Within PBE, BaSrTi2O6 (space group Amm2) (-3% biaxial strain in the (001) plane) (remark: doubtful) is found to have an electron band mass of 0.75 m₀.
Within LAK, VBi₂SbO₈ (space group I-4) is found to have an electron band mass of 2.44 m₀.
silver aluminate (space group R-3m) was studied in PW91, where its electron band mass equals 0.32 m₀.
Within r2SCAN+rVV10, arsenic telluride (space group C2/m) (remark: doubtful) is found to have an electron band mass of 0.15 m₀. When it is measured, the electron mass is 0.36 m_e (300 K).
Within PBEsol, CsPbBrCl2 (space group P4/mmm) (+2.25% uniaxial strain along [001]) is found to have an electron band mass of 0.21 m₀.
Within r2SCAN, Zr₂N₂O (space group I4/mmm) (remark: doubtful) is found to have an electron band mass of 0.37 m₀.
Ti₃SiO₈ (space group P2/m) (-3.6% isotropic strain within the (001) plane) was studied in LAK (remark: doubtful), where its electron band mass equals 1.10 m₀.
Cd₃Mg₂STe₄ (space group Cm) (uniaxial [010] strain of -1.6%) was studied in PBE, where its electron band mass equals 0.12 m₀.
Within WC, Sn₃GeSi₂N₈ (space group C2) is found to have an electron band mass of 0.19 m₀.
Sc2Si2O7 (space group C2/m) (on the lattice of In2Si2O7) was studied in PBE, where its electron band mass equals 2.23 m₀.
Within PBEsol, Cs3Rb2Br2I3 (space group I4/mmm) (+2.4% uniaxial strain along [001]) is found to have an electron band mass of 0.36 m₀.
Al₂Ga₄SbPAs₄ (space group C2) was studied in PBEsol, where its electron band mass equals 0.06 m₀.
Within PBEsol, lithium niobate (space group C2/m) (uniaxial [100] strain of -1.6%) is found to have an electron band mass of 1.31 m₀.
GeSi₃O₈ (space group C2) (uniaxial [010] strain of +1.6%) was studied in PBEsol, where its electron band mass equals 0.61 m₀.
ZnCdMgO₃ (space group Cm) (+1.5% isotropic strain within the (001) plane) was studied in LDA, where its electron band mass equals 0.16 m₀.
Within PBEsol, Hf₂SrBaO₆ (space group P4/mmm) (uniaxial [001] strain of -1.2%) is found to have an electron band mass of 0.45 m₀.